V2GaSi [P63/mmc] by AM05 -> density of states within about 0.2 eV of the Fermi level 0.852 states/eV per atom